crystal; symmetry; case; theory; result
MgB2C2; Pbcn; -; r2SCAN; bulk elastic modulus 165 GPa
GaAuZn₂Te₄; I4̄2m; temperature: 900, bands: hse06, carriers: electrons, doping: 19; perturbation theory (r2SCAN); electronic relative permittivity εel provided to AMSET 10.4